Calculated properties

crystal  symmetry  system  theory  remark  result
BN  F-43m  Ag migration by the interstitial mechanism, path: the lowest for long-range travel, charge +1  r²SCAN  a rival form or path lies close; not checked against measurements  migration energy E_m at ΔV/V_0 = -1.5% (hydrostatic) 1.818 eV; migration energy E_m at ΔV/V_0 = +1.5% (hydrostatic) 1.645 eV; lowest migration barrier over all orientations under -2% biaxial strain in the (001) plane 1.909 eV; lowest migration barrier over all orientations under +2% biaxial strain in the (001) plane 1.558 eV; minimum hopping barrier among orientations at ε = -1% under uniaxial stress σ ∥ [110] 1.508 eV; minimum hopping barrier among orientations at ε = +1% under uniaxial stress σ ∥ [110] 1.463 eV
β-Si3N4(0001) with 6.0 NH2 and 6.0 NH per nm²  -  band of the scissor of NH2 bonded to Si (mixed with the scissor of NH2 bonded to Hf and Si; one mode per cell) at the reacting site after the step N-H* + N-HfCl3* → (N)2HfCl2* + HCl (earlier: HfCl4 binds at N-H and loses Cl as HCl), 1.5 nm² cell  r²SCAN+rVV10  the product may have lower forms  weight of the assigned motion in the band 66 %
sapphire (alumina)  -  Cu_i, net charge: +2, unpaired electrons: 1  r²SCAN  -  d_Cu–Al (2 nearest Al) 2.24 Å; radial force constant k_r between Cu and each of its 2 nearest Al neighbours 9.5 eV/Å²
a-HfO2 with F coverage of 6.7 nm⁻²  -  surface O atom (bonded to Hf, and to Mo of the adsorbate; 2.5 Å below the adsorbate-free surface's top heavy atom) beside intact adsorbed MoF6, adsorbed at a surface density of 0.84 × 10¹⁴ per cm²  HSE06 ΔSCF on r²SCAN+rVV10 geometries  its lab check passed, but had no case like this; one small patch, and a learned potential made the glass; the surface is metastable, as it has a lower form; a bond of the surface opens; less sure, as electrons probably drifted into a level that the hole pulls down  binding energy E_b of the oxygen 1s level with respect to the vacuum level of the surface without adsorbates (calibrated to one measured line) 537.15 eV; O 1s core-level shift with respect to the substrate line 1.52 eV
gas-phase reaction RhClF2 + HF → RhF3 + HCl  -  -  PBE0-D3(BJ)//ωB97X-D3(BJ)  the same calculation in ωB97M-V missed its lab check on transition metals' reaction enthalpies  molar reaction enthalpy Δ_rH at T = 298 K 89.7 kJ mol⁻¹
orthorhombic Pbcn Hf0.5Zr0.5O2  -  +3% biaxial strain relative to the polar phase's (101) plane, lowest-energy orientation for this phase, one Hf16Zr16O64 SQS cell  r²SCAN  not checked against measurements  calculated band gap 5.14 eV
monoclinic zirconia  P2_1/c  C_O–Al_Zr complex, charge +2, spin 1/2, on the O site with 3 Zr at a mean 2.09 Å, about C1 symmetry, nucleus: Zr with 6 O at 2.02 to 2.29 Å and 1 C at 2.63 Å, 2.63 Å from the atom with the most spin  HSE  -  e²qQ/h (⁹¹Zr) 51.9 MHz; quadrupole asymmetry parameter 0.31; integrated spin magnetization in the atom's Voronoi volume 0.119 electrons; local s-channel spin population (PAW-sphere projection) 0.008 electrons; site-projected net spin of p character (PAW sphere) 0.003 electrons; d-projected spin magnetization within the atom's PAW sphere 0.069 electrons
oxygen vacancy, amorphous InGaZnO4, 3 K/ps cooling  -  simulation cell of 168 atoms, sample ID 1  HSE06 + transition-state theory with r²SCAN prefactors  a learned potential made the glass; not checked against measurements  log10 of the Arrhenius prefactor of the diffusivity in cm²/s for charge +2 between 100 and 400 °C -0.5
zincblende gallium arsenide  -  O_As–As_Ga complex, q = 0, S = 1/2, approximately C_3v symmetry  DD-PBE0 on HSE06 geometries  this charge is never the stable one; the cell is far too small for this state  net unpaired spin on all arsenic atoms combined 0.46 electrons; net unpaired spin on all gallium atoms combined 0.51 electrons; net unpaired spin on all oxygen atoms combined 0.04 electrons
gas-phase oxidative addition Ru(tmm)(CO)2 + H2S → RuH(tmm)(SH)(CO)2  -  tmm: trimethylenemethane  PW6B95-D3(BJ)//ωB97X-D3(BJ)  the same calculation in ωB97M-V missed its lab check on activation energies  298 K activation enthalpy for the triplet channel measured from the separated-reactant asymptote 126.0 kJ mol⁻¹
product complex of the gas-phase ligand exchange Ti(CH3CH(CH3)O)4 + Al(CH3)3 → Ti(CH3CH(CH3)O)3(CH3) + Al(CH3CH(CH3)O)(CH3)2  -  spin-zero state  PBE0-D3(BJ)//ωB97X-D3(BJ)  not checked against measurements  enthalpy minus the summed enthalpies of the isolated reactants, all at 298 K -161.5 kJ mol⁻¹
amorphous In-Ga oxide (In:Ga = 2:1)  -  O atom (bonded to 2 In and 2 Ga at 2.03 to 2.25 Å), defect-free, quenched sample 4  r²SCAN  such values missed their lab check; a learned potential made the glass; the sign means little, as η is near 1  ¹⁷O C_Q 1.09 MHz; η (EFG) 0.98
4H-SiC  P63mc  interstitial Au, 4H polytype, charge +2, spin 1/2, about Cs symmetry, nucleus: C with 3 Si at 1.83 to 1.84 Å and 1 Au at 2.10 Å, with the most spin  r²SCAN on HSE06 geometries  -  integrated spin magnetization in the atom's Voronoi volume 0.333 electrons
gas-phase reaction W(NH2)3Cl2 + NH3 → W(NH2)4Cl + HCl  -  -  CCSD(T)//ωB97X-D3(BJ)  the same calculation in ωB97M-V missed its lab check on transition metals' reaction enthalpies; strong spin-orbit coupling is left out  molar reaction enthalpy Δ_rH at T = 298 K 49.6 kJ mol⁻¹
Si-substituted GaAlAs2 (P-4m2, 1.56% of As atoms replaced, dopant density 3.4×10²⁰ cm⁻³)  -  non-SOC calculation, ordered alloy host at its undoped r2SCAN lattice constants, periodic neutral impurity array  LAK on r²SCAN geometries  not checked against measurements  ε_v − ε_F for the undoped host with a jellium background at matched hole concentration 0.120 eV
zincblende indium phosphide  -  H_i–Se_P complex, lowest-energy configuration for each charge state  DD-r²SCAN  -  relaxation volume in charge state 0 10.3 Å³; dE_f/dε for biaxial strain in the (001) plane, tension positive, q = 0 -42 meV/%; lowest slope of formation energy vs. tensile strain among defect orientations, uniaxial stress along [110], charge 0 -21 meV/%; strain derivative of the defect formation energy for uniaxial stress along [110] (tensile strain positive), charge state 0, maximum over defect orientations -20 meV/%